Computed values

At the PBEsol level, TiTaWC3 (I4mm, No. 107) (remark: without LO-TO splitting) shows a top optical phonon of 712 cm-1.